{"compound": "Ag5Pt", "space_group": "P-62m", "method": "MACE-MPA-0 (machine-learned potential)", "frequency of the lowest Γ-point optical mode (negative values denote imaginary frequencies) [cm^-1]": 66.02}
{"compound": "HfTiMoPd", "space_group": "P4mm", "method": "GAM", "frequency of the lowest Γ-point optical mode (negative values denote imaginary frequencies) [cm^-1]": 121.7}
{"compound": "Ca4AsSe2Cl", "space_group": "I4/mmm", "method": "MACE-MPA-0 (machine-learned potential)", "frequency of the lowest Γ-point optical mode (negative values denote imaginary frequencies) [cm^-1]": 84.49}
{"compound": "Co2Ta3", "space_group": "I4/mmm", "method": "PBEsol", "frequency of the lowest Γ-point optical mode (negative values denote imaginary frequencies) [cm^-1]": 93.11}
{"compound": "Nb6MnTl", "space_group": "Pm-3", "method": "PET-OMat-S (machine-learned potential)", "frequency of the lowest Γ-point optical mode (negative values denote imaginary frequencies) [cm^-1]": 56.17}
{"compound": "C4Cl3CoO4Ge", "space_group": "R3", "method": "SevenNet-l3i5+D3(BJ) (machine-learned potential)", "frequency of the lowest Γ-point optical mode (negative values denote imaginary frequencies) [cm^-1]": 45.91}
{"compound": "LaCsSeTe", "space_group": "R3m", "method": "BLYP", "frequency of the lowest Γ-point optical mode (negative values denote imaginary frequencies) [cm^-1]": 43.73}
{"compound": "Ga4Al2As3Bi3", "space_group": "P3m1", "method": "PBEsol", "frequency of the lowest Γ-point optical mode (negative values denote imaginary frequencies) [cm^-1]": 25.93}